According to DD-PBE0 on HSE06 geometries, Nb on Ge's site in diamond-cubic Ge in Fd-3m (at the measured lattice, charge -1, spin 1, about Td symmetry, nucleus: Ge with 4 Ge at 2.44 to 2.45 Å, 4.04 Å from the atom with the most spin, mean of 12 alike) (remark: the isotropic part lacks core polarization) has an a_iso(⁷³Ge) of -9.89 MHz and an anisotropic ⁷³Ge hyperfine coupling constant b (A∥ = a + 2b) of -0.26 MHz.